LAK predicts that ScSbSe2Te (No. 160) has a reciprocal of the direction-averaged inverse hole effective mass of 0.624 m_e.